polar Pca2_1 HfO$_2$(001) slab between the (110) faces of two molybdenum electrodes shorted together, 8 cation planes thick, bcc Mo strained to fit the film, abrupt single-domain model, polarization counted from cubic fluorite, with 1/2 O added for each outermost cation at its top interface, polarized toward the top interface, planes counted from the interface that the polarization points away from | r²SCAN+rVV10 (remark: not checked against measurements) | local density of states at the Fermi energy in cation plane 1: 0.094 per eV per cation | local density of states at the Fermi energy in cation plane 2: 0.0055 per eV per cation | local density of states at the Fermi energy in cation plane 3: 0.00030 per eV per cation | local density of states at the Fermi energy in cation plane 4: 2.2e-05 per eV per cation | local density of states at the Fermi energy in cation plane 5: 3.2e-05 per eV per cation | local density of states at the Fermi energy in cation plane 6: 0.00045 per eV per cation
short-circuited TiN(111)/Hf$_{0.5}$Zr$_{0.5}$O$_2$(001)/TiN(111) capacitor with a polar Pca2_1 film and Ti-terminated electrodes, 8 cation planes thick, ordered alloy, rock-salt TiN strained to fit the film, abrupt single-domain model, polarization counted from cubic fluorite, with W in place of all the outermost cations and 1 O added for each outermost cation at its top interface, polarized toward the top interface, planes counted from the interface that the polarization points away from | r²SCAN+rVV10 (remark: not checked against measurements) | local density of states at the Fermi energy in cation plane 1: 0.16 per eV per cation | local density of states at the Fermi energy in cation plane 2: 0.0068 per eV per cation | local density of states at the Fermi energy in cation plane 3: 0.00067 per eV per cation | local density of states at the Fermi energy in cation plane 4: 6.8e-05 per eV per cation | local density of states at the Fermi energy in cation plane 5: 0.00020 per eV per cation | local density of states at the Fermi energy in cation plane 6: 0.0030 per eV per cation